Simulation summary

When Sc3ZnGa3Ge2 (#189) is calculated with r2SCAN, the absorption cross section per unit volume of a small sphere in water from 400 to 700 nm is 11 μm²/μm³ and the absorption cross section per unit volume of a small sphere in water from 700 to 1350 nm is 3.4 μm²/μm³. When Y8GeSb4Se3 (#166) is calculated with r²SCAN+rVV10, the absorption cross section per unit volume of a small sphere in water from 400 to 700 nm is 13 μm²/μm³ and the absorption cross section per unit volume of a small sphere in water from 700 to 1350 nm is 7.8 μm²/μm³. When ZrZn2Ge (#139) is calculated with r2SCAN, the absorption cross section per unit volume of a small sphere in water from 400 to 700 nm is 11 μm²/μm³ and the absorption cross section per unit volume of a small sphere in water from 700 to 1350 nm is 4.2 μm²/μm³. When VW4Mo (#12) is calculated with r2SCAN, the absorption cross section per unit volume of a small sphere in water from 400 to 700 nm is 11 μm²/μm³ and the absorption cross section per unit volume of a small sphere in water from 700 to 1350 nm is 4.2 μm²/μm³. We ran r2SCAN on CuPd2Se2 (Ibam) and found that its absorption cross section per unit volume of a small sphere in water from 400 to 700 nm is 23 μm²/μm³ and its absorption cross section per unit volume of a small sphere in water from 700 to 1350 nm is 6.2 μm²/μm³. When Ag2Au (Immm) is calculated with r2SCAN, the absorption cross section per unit volume of a small sphere in water from 400 to 700 nm is 44 μm²/μm³ and the absorption cross section per unit volume of a small sphere in water from 700 to 1350 nm is 0.84 μm²/μm³. We ran r2SCAN on Pd7GeP2 (#139) and found that its absorption cross section per unit volume of a small sphere in water from 400 to 700 nm is 19 μm²/μm³ and its absorption cross section per unit volume of a small sphere in water from 700 to 1350 nm is 4.6 μm²/μm³. When TiMo (#74) is calculated with r2SCAN, the absorption cross section per unit volume of a small sphere in water from 400 to 700 nm is 10 μm²/μm³ and the absorption cross section per unit volume of a small sphere in water from 700 to 1350 nm is 4.8 μm²/μm³. We ran r2SCAN on Ac2RhSi3 (#69) and found that its absorption cross section per unit volume of a small sphere in water from 400 to 700 nm is 12 μm²/μm³ and its absorption cross section per unit volume of a small sphere in water from 700 to 1350 nm is 6.0 μm²/μm³. We ran r2SCAN on FeCo3Al2 (#123) and found that its absorption cross section per unit volume of a small sphere in water from 400 to 700 nm is 13 μm²/μm³ and its absorption cross section per unit volume of a small sphere in water from 700 to 1350 nm is 5.5 μm²/μm³. When CuTe2 (#58) is calculated with r²SCAN+rVV10, the absorption cross section per unit volume of a small sphere in water from 400 to 700 nm is 23 μm²/μm³ and the absorption cross section per unit volume of a small sphere in water from 700 to 1350 nm is 7.2 μm²/μm³. When Zr4Al2S (#12) is calculated with r2SCAN, the absorption cross section per unit volume of a small sphere in water from 400 to 700 nm is 16 μm²/μm³ and the absorption cross section per unit volume of a small sphere in water from 700 to 1350 nm is 6.0 μm²/μm³. We ran r2SCAN on Ag5Au2Zn (#55) and found that its absorption cross section per unit volume of a small sphere in water from 400 to 700 nm is 37 μm²/μm³ and its absorption cross section per unit volume of a small sphere in water from 700 to 1350 nm is 0.79 μm²/μm³. We ran r2SCAN on Hf2ZrN (#52) and found that its absorption cross section per unit volume of a small sphere in water from 400 to 700 nm is 17 μm²/μm³ and its absorption cross section per unit volume of a small sphere in water from 700 to 1350 nm is 5.4 μm²/μm³. We ran r2SCAN on Mg4Au3Ga (P4/mmm) and found that its absorption cross section per unit volume of a small sphere in water from 400 to 700 nm is 9.1 μm²/μm³ and its absorption cross section per unit volume of a small sphere in water from 700 to 1350 nm is 1.4 μm²/μm³. When La8Cu2In (#12) is calculated with r2SCAN, the absorption cross section per unit volume of a small sphere in water from 400 to 700 nm is 18 μm²/μm³ and the absorption cross section per unit volume of a small sphere in water from 700 to 1350 nm is 3.8 μm²/μm³.